Calculated properties

ordered YSc$_{0.5}$In$_{0.5}$N$_2$ (space group Cm, no. 8) (uniaxial [100] strain of -1.5%) was studied in PBE, where its mean electron effective mass equals 0.38 electron masses.

SnWO$_5$ (space group Pm, no. 6) (ε$_{biax}$ = +1.6% in the (001) plane, all other strains zero) was studied in r2SCAN (remark: doubtful), where its mean electron effective mass equals 0.67 electron masses.

Within r2SCAN, ordered GeSe$_{0.5}$Te$_{0.5}$ (space group Pmn2$_1$, no. 31) (under +3.38% shear between [001] and [010]) is found to have a mean electron effective mass of 0.35 electron masses.

α-silver antimony sulfide (space group C2/c, no. 15) (under uniaxial strain of +1.5% in the [001] direction, other dimensions fixed) was studied in PBE, where its mean electron effective mass equals 0.63 electron masses.